Calculated properties

Co<sub>2</sub>AgAl in Fm-3m
functional: EAM (force field)
frequency of the lowest Γ-point optical mode (negative values denote imaginary frequencies): 164.3 1/cm

Nb<sub>5</sub>C<sub>2</sub>N<sub>3</sub> in R-3m
functional: PET-OMat-S (machine-learned potential)
frequency of the lowest Γ-point optical mode (negative values denote imaginary frequencies): 79.30 1/cm

MgZnO2 in P3m1, at 15 GPa
functional: PBE
frequency of the lowest Γ-point optical mode (negative values denote imaginary frequencies): 127.6 1/cm
average electronic part of the relative permittivity: 3.632
direction-averaged n(0): 1.906

GeSi<sub>2</sub> in Imm2, at p = 1 GPa
functional: Tersoff (force field)
frequency of the lowest Γ-point optical mode (negative values denote imaginary frequencies): 153.2 1/cm

monoclinic nickel diphosphide in C2/c, under biaxial strain of +1.6% in the (100) plane, other dimensions fixed
functional: MACE-MPA-0+D3(BJ) (machine-learned potential)
frequency of the lowest Γ-point optical mode (negative values denote imaginary frequencies): 165.7 1/cm

Sc<sub>2</sub>LuAlO<sub>6</sub> in P-6m2
functional: PBEsol
frequency of the lowest Γ-point optical mode (negative values denote imaginary frequencies): -150.2 1/cm
average electronic part of the relative permittivity: 4.409
direction-averaged n(0): 2.100
birefringence n<sub>∥</sub> − n<sub>⊥</sub> relative to the optic axis: -0.095

RbK2Mn2F7 in I4/mmm
functional: r2SCAN
remark: not the ground state
frequency of the lowest Γ-point optical mode (negative values denote imaginary frequencies): 61.69 1/cm

HfVO4 in P-4m2
functional: PET-OMat-S (machine-learned potential)
frequency of the lowest Γ-point optical mode (negative values denote imaginary frequencies): -69.65 1/cm

SnPbO2 in P4mm, -4.5% biaxial strain in the (001) plane
functional: LDA
frequency of the lowest Γ-point optical mode (negative values denote imaginary frequencies): 104.4 1/cm

full-Heusler VFe<sub>2</sub>Al, -3% strain applied along the [001] axis
functional: PBEsol
frequency of the lowest Γ-point optical mode (negative values denote imaginary frequencies): 236.8 1/cm

L10 FeNi in P4/mmm, under biaxial strain of -1% in the (001) plane
functional: AM05
frequency of the lowest Γ-point optical mode (negative values denote imaginary frequencies): 216.3 1/cm

β-tin germanium
functional: PET-OMAD-S (machine-learned potential)
frequency of the lowest Γ-point optical mode (negative values denote imaginary frequencies): 75.85 1/cm

TiW in Cmmm, under biaxial strain of -2% in the (001) plane
functional: PET-OMat-S (machine-learned potential)
frequency of the lowest Γ-point optical mode (negative values denote imaginary frequencies): 141.5 1/cm

TiWCN in Cm
functional: PET-MAD-S 1.6 (machine-learned potential)
frequency of the lowest Γ-point optical mode (negative values denote imaginary frequencies): 82.80 1/cm

CdHgSeTe in R3m, under biaxial strain of +3% in the (0001) plane, other dimensions fixed
functional: PET-MAD-S 1.6 (machine-learned potential)
frequency of the lowest Γ-point optical mode (negative values denote imaginary frequencies): 27.53 1/cm

In4GaAs2Sb3 in Cm
functional: PET-OMat-S+D3(BJ) (machine-learned potential)
frequency of the lowest Γ-point optical mode (negative values denote imaginary frequencies): 34.24 1/cm